Within PBE, neutral antisite molybdenum on the tantalum sublattice (Mo$_{Ta}$) in hexagonal TaMoN$_{2}$ in P-6m2 (pure-element reservoirs, 36-atom supercell) (remark: doubtful: it includes the strain energy of another functional's geometry) is found to have a ΔE$_{f}$ of 1.13 eV.
Within MACE-MPA-0+D3(BJ) (machine-learned potential), a neutral aluminum monovacancy (V$_{Al}$) in monoclinic Sc$_{3}$AlN$_{4}$ in C2/m (pure-element reservoirs, 32-atom supercell) is found to have a ΔE$_{f}$ of 6.88 eV.